Calculated properties

At the DFT-r2SCAN level, the point defect Va_C⁰ (site 5 of 6) in Nb₃WV₂C₆ (space group #6) (24-site supercell, all Δμ = 0 relative to the elemental phases) shows a formation energy of -0.22 eV.
According to r²SCAN+D3(BJ)-ATM, ZrTiZnGa(100) surface (space group #119) (4.1 Å slab) has a density of states within about 0.2 eV of the Fermi level of 1.853 states/eV per atom.
At the PET-OMat-S (machine-learned potential) level, the point defect Va_La⁰ (next to 2 Ge and 1 In) in La₄InGe (space group #11) (24-site supercell, all Δμ = 0 relative to the elemental phases) shows a formation energy of 0.69 eV.
According to SevenNet-l3i5 (machine-learned potential), the (110) surface of Y3Ru2Au (space group P4/mmm) (9.6 Å film) has a surface energy of 0.90 J/m².
According to DFT-PBEsol, Cu3Pd3Au6In4 (space group Fmmm) has a volume of 16.3 Å³ per atom.
According to AM05, the point defect Hf_Sc in Sc₂Ru₃Ni (space group #166) (substituted fraction x = 1/8) (remark: doubtful: it includes the strain energy of another functional's geometry) has a substitution energy of -0.04 eV.
According to DFT-HSE06, Ga₃N₂P(100) surface (space group #44) (6.8 Å slab) has a theoretical smallest direct gap of 2.696 eV.
According to DFT-HSE06, the point defect In_Au⁰ (10-fold site) in Au₄In₂Sb (space group #11) (28-atom simulation cell) has a density of states within about 0.4 eV of the Fermi level of 0.350 states/eV per atom.
When BaF2 (Fm-3m) is measured, the longitudinal speed of sound is 4.342 km/s (fluorite, 298 K, Hill average, pulse superposition), the transverse speed of sound is 2.28 km/s (fluorite, polycrystal) and the Debye temperature is 283 K (cubic). According to DFT-HSE06, cubic BaF₂ (space group #225) has a longitudinal speed of sound in a polycrystal of 4.341 km/s, a transverse speed of sound in a polycrystal of 2.295 km/s and an elastic Debye temperature of 281.7 K.
At the AM05 level, Rb₂Cd₂SSe₂(110) surface (space group #12) (12.2 Å slab) shows an ionization energy of 3.79 eV.
At the HISS level, F substituting for O in Cs2IrOCl5 (space group Cmcm) (1 in 4) shows a theoretical gap between filled and empty levels of 2.626 eV, a net spin moment of the cell of 7 μB and a largest spin moment on one atom of 0.891 μB.
At the DFT-HSE06 level, the point defect Va_Ag⁰ in Rh₂AgGa₂ (space group #127) (30-atom simulation cell) shows a density of states within about 0.4 eV of the Fermi level of 0.295 states/eV per atom.
At the mBEEF level, the (001) surface of Na2Cu2ZrS4 (space group C2/m) (19.5 Å film) shows an electron affinity of 2.59 eV.
At the DFT (LDA) level, the point defect Sb_As in ScZr₂As (space group #63) (substituted fraction x = 1/6) (remark: doubtful: it includes the strain energy of another functional's geometry) shows a substitution energy of 1.22 eV.
At the DFT-HSE06 level, antiferroelectric NaCN(001) surface (4.9 Å slab) shows a mean distance to the nearest neighbour of 1.564 Å, a distance between the film's outermost nuclei of 3.336 Å and a shortest distance between two atoms of 1.169 Å.
At the DFT-PBEsol level, Mn₂Al (space group #69) (remark: doubtful: it relaxed to a cell whose proportions differ from the given one's by over 8%) shows a volume of 11.2 Å³ per atom.
According to MS-B86bl, Pt5In2 (space group Cccm) has a density of states within about 0.4 eV of the Fermi level of 0.519 states/eV per atom.
According to PET-OMAD-S (machine-learned potential), the (10-10) surface of Pt3B2 (space group R-3c) (5.1 Å film) has a surface energy of 1.51 J/m².
According to BLYP, the point defect Fe_Ge in Ba₂GeSe₄ (space group #11) (substituted fraction x = 1/4) has a net spin moment of the cell of 4 μB and a largest spin moment on one atom of 3.138 μB.
At the DFT-PBEsol level, the (001) surface of CaLaAgSe3 (space group P21/m) (17.9 Å film) shows an electron affinity of 4.07 eV.
At the DFT-r2SCAN level, YRhPt (space group #74) shows a lattice constant a of 5.341 Å, a lattice constant b of 5.360 Å and a lattice constant c of 7.581 Å.
At the WC level, the point defect Zr_Hf⁰ (next to 9 Hf and 5 Pd) in Hf₃ZrPd₂ (space group #99) (24-atom simulation cell) shows a density of states within about 0.4 eV of the Fermi level of 0.692 states/eV per atom.
According to DFT (LDA), GaAlGe(110) surface (space group #216) (11.0 Å slab) has a work function of 4.58 eV.
According to DFT-r2SCAN, Bi₃SbTe₂ (space group #15) (remark: doubtful: it relaxed to a cell whose proportions differ from the given one's by over 8%) has a formation energy of -0.04 eV per atom.
According to PET-OMAD-S (machine-learned potential), the point defect Cs_Sr in SrAgP (space group #194) (substituted fraction x = 1/18) has a substitution energy of 2.44 eV.
According to r²SCAN0, Cr₃MnO₈ (space group #8) has a magnetic moment of 0.75 μB per atom.
According to WC, WAg(010) surface (space group #67) (8.9 Å slab) has a density of states within about 0.2 eV of the Fermi level of 0.527 states/eV per atom.
At the OFR2 level, Ge₂SbTe₄ (space group #12) (remark: doubtful: it includes the strain energy of another functional's geometry) shows a formation energy of -0.01 eV per atom.
According to SOGGA, Ga substituting for In in InAl2C (space group P63/mmc) (1 in 8) has a density of states within about 0.4 eV of the Fermi level of 0.180 states/eV per atom.
At the DFT-PBEsol level, Fe₅Co₃PtNi(110) surface (space group #99) (5.8 Å slab) shows a density of states within about 0.2 eV of the Fermi level of 0.804 states/eV per atom, a spin polarisation near the Fermi level of -57.79 % and a largest spin moment on one atom of 3.094 μB.
Measurements on CaF2 (Fm-3m) find an ionisation energy of 11.96 eV (printed as work function, Fermi energy plus half the gap). At the r²SCAN+D4 level, the (311) surface of CaF2 (space group Fm-3m) (9.8 Å film) shows an ionization energy of 7.78 eV.
At the DFT-HSE06 level, CdGaNO(010) surface (space group #29) (13.8 Å slab) shows a surface energy of 0.88 J/m².